Calculated properties

hydroxylated (-111) surface of monoclinic HfO2 with 2.3 terminal and 2.3 bridging OH groups per nm², C atom (bonded to 3 H and C) of intact adsorbed Si(nPr)(OMe)3, at a coverage of 0.76/nm² / PBEsol ΔSCF on r²SCAN+rVV10 geometries (remark: not checked against measurements) / core-level C 1s binding-energy shift (relative to C bonded to 3 H and C in gaseous Si(nPr)(OMe)3) -0.66 eV
amorphous mixed oxide of indium, gallium and zinc in the atomic proportions 2:1:3, Zn atom (bonded to 4 O; 2.46 Å from the defect) at interstitial H (charge -1; as a hydroxyl; nearest metals Zn at 2.4 Å, Zn at 2.5 Å, In at 2.6 Å, In at 2.6 Å and In at 2.7 Å) / HSE06 on r²SCAN geometries (remark: such values missed their lab check; a learned potential made the glass; metals trap two of the electrons, and in HSE06 such forms are almost never as stable as charge +1; includes a lasting rearrangement of the glass; the sign means little, as η is near 1) / nuclear quadrupole coupling constant C_Q of ⁶⁷Zn 17.1 MHz
cyclo[C(CHCH3)CHCHCHCH] adsorbed on Al/Co-terminated CoAl(110) / detailed balance with unit sticking on r²SCAN+rVV10//rev-vdW-DF2 (remark: the same calculation in rev-vdW-DF2 missed its lab check on binding energies; the slab's lower magnetic state isn't used) / log10 of the desorption rate constant in s⁻¹ at 200 °C -11.0 / log10 of the desorption rate constant in s⁻¹ at 300 °C -5.8 / log10 of the desorption rate constant in s⁻¹ at 400 °C -2.3
reaction MoBr4* + Si* → MoBr3* + SiBr* on Mo/Si-terminated tetragonal MoSi2(110) / RPBE//rev-vdW-DF2 / activation energy relative to the separately adsorbed reactants 1.02 eV